- (0001) face of AlN with three quarters of its outermost aluminum atoms bound to NH₂ and the remainder to NH₃, surface N atom (bonded to 2 H, and to C of the adsorbate; accepting an H bond from N, donating an H bond to N; 1.8 Å above the adsorbate-free surface's top heavy atom) beside reacted CO2 (turned into CH2NO2 (with NH2 from the slab, on Al)), at a coverage of 1.00/nm²: r2SCAN ΔSCF on r2SCAN+rVV10 geometries (remark: its lab check passed, but had no case like this; the slab has an unscreened polarization field; other products may be lower) N 1s core-level shift from the substrate line (final-state part only) 1.32 eV